Simulation summary

1. NbSi2 film grown by thermal ALD from sequential NbI5 and SiH2I2 exposures, in that order, on Si-terminated NbSi2(10-12), doses: 10 Pa for 2 s then 100 Pa for 10 s, with 5 s purges: a mean-field microkinetic model on r²SCAN+rVV10//rev-vdW-DF2 (worse than guessing on published processes) (remark: this model missed its lab check; saturation is unsure, as dense layers rebuild the surface; no growth of NbSi2, with solid Nb3I8 favoured; that may be false, as this functional puts deposition too far uphill; the outcome rests on a by-product's vapour pressure, which is very unsure) net Nb GPC at 100 °C 0.00 atoms/nm², net Si GPC at 100 °C 0.00 atoms/nm²